Q: What does r2SCAN+rVV10 give for trigonal Cr₂AsTe₆ [P3̄1m] (on the lattice of Cr2SbTe6)?
A: The density of states within about 0.2 eV of the Fermi energy is 0.556 states/eV per atom, the spin polarization ratio near the Fermi energy is 0.82 % and the maximum spin magnetic moment on a single atom is 3.104 μ_B.

Q: What does DFT (r2SCAN) give for orthorhombic Zn₃SSeTe [Imm2] (+1.5% uniaxial strain along [010])?
A: The a-axis lattice constant is 4.062 Å, the unit cell dimension b is 4.123 Å, the unit-cell parameter c is 16.89 Å, the crystallographic density D_x is 5.102 g cm⁻³, the mean nearest-neighbour (NN) spacing is 2.449 Å and the d_min(Se–first shell) is 2.467 Å.

Task: estimate the PET-MAD-S 1.6+D3(BJ) (machine-learned potential) result for monoclinic In₄GaAlAs₆ [Cm].
Answer: Hill-averaged shear modulus G_H 29.97 GPa, VRH Young's modulus 77.28 GPa, Hill-averaged Poisson ratio 0.289, empirically predicted hardness H_V 4.526 GPa, polycrystalline longitudinal sound velocity 4.351 km/s and transverse sound velocity v_t of the polycrystalline aggregate 2.369 km/s

Task: estimate the DFT (r2SCAN) result for TiW2CrN4 [P3m1] (-1.2% biaxial strain in the (0001) plane).
Answer: volume per atom 9.4 Å3/atom

Task: estimate the r2SCAN+D3(BJ) result for Hf2SnS4Te2 [P3m1] (-2.4% biaxial strain in the (0001) plane).
Answer: volume per atom 24.4 Å3/atom

Q: What does DFT-PBEsol give for tetragonal ordered Mg₀.₅Cd₀.₅CoNiIn [P4̄m2] (at 8 GPa)?
A: The (V − V_0)/V_0 is -5.282 %.

Q: What does MACE-MPA-0 (machine-learned potential) give for cubic Ni₈N [Fm3̄m] (+1% uniaxial strain along [001])?
A: The volume per atom is 10.4 Å3/atom.

Task: estimate the DFT (r2SCAN) result for orthorhombic SrNiPdAlSi [Pma2].
Answer: crystallographic density D_x 5.662 g cm⁻³, mean nearest-neighbour (NN) spacing 2.575 Å, a-axis lattice constant 5.907 Å, unit cell dimension b 10.22 Å, unit-cell parameter c 5.979 Å and average Al-site bond length (7 nearest neighbors) 2.691 Å